Computed values

## CdBiS₂Cl (C2/m, No. 12), (100) slab, 12.7-Å-thick slab
HSE06 results
electron affinity: 4.0 eV

## geikielite (MgTiO₃), Y_Mg, 1/8 substitution
GW (G₀W₀@r2SCAN) results
calculated widest gap near the Fermi level: 4.326 eV
calculated gap between filled and empty levels: 1.163 eV
expt.: undoped MgTiO3 (R-3): band gap 3.7 eV (298 K)

## ZrTaSi (I4/mmm, No. 139), (001) slab, 14.6-Å-thick slab
PBEsol results
surface energy: 2.0 J/m²

## Mo₅Ge₃C (P6₃/mcm, No. 193), W_Mo (8-fold site), 1/20 substitution
HSE06 results
substitution energy: 0.7 eV

## Y₂IrNi (Fm3̄m, No. 225), Ca_Y, 1/16 substitution
PET-OMAD-S (machine-learned potential) results
substitution energy: 0.9 eV

## Ca₄N₂BrI (R3̄m, No. 166), (112̄0) slab, 3.7-Å-thick slab
PET-MAD-S 1.6 (machine-learned potential) results
surface energy: 0.5 J/m²

## InGa₅Se₅S (Cm, No. 8)
HSE06+D3(BJ) results
calculated widest gap near the Fermi level: 1.793 eV
calculated gap between filled and empty levels: 1.793 eV

## Y₄As₃Te (P6₃/mmc, No. 194), V_As⁰ (site 1 of 2), simulation box of 48 atoms
r2SCAN-L results
density of states within about 0.4 eV of the Fermi level: 0.320 states/eV per atom

## Y₂PdGe₂ (P4/mbm, No. 127), (100) slab, 10.1-Å-thick slab
PET-MAD-S 1.6 (machine-learned potential) results
surface energy: 1.3 J/m²

## Sc4ZrNi2Bi (Fmmm), Pb substituting for Bi, 1 in 4
r²SCAN results
lattice constant a: 9.829 Å
lattice constant b: 9.835 Å
lattice constant c: 13.55 Å
mean distance from the doped site to its 10 nearest neighbours: 3.110 Å
change in volume per atom: -0.031 %

## HfZr₂Ti₅N₈ (R3m, No. 160)
rSCAN results
remark: doubtful: it includes the strain energy of another functional's geometry
formation energy: -1.9 eV per atom

## Fe₂Ni₅ (R3̄m, No. 166), (112̄0) slab, 3.7-Å-thick slab
PBEsol results
work function: 4.5 eV